Simulation summary

In4PTe3 (Pm-3m, cubic) by DFT (LDA) (remark: doubtful: the cell and its end members may not have kept one structure) -> energy of mixing from InTe and InP in the Fm-3m structure 84.35 meV/atom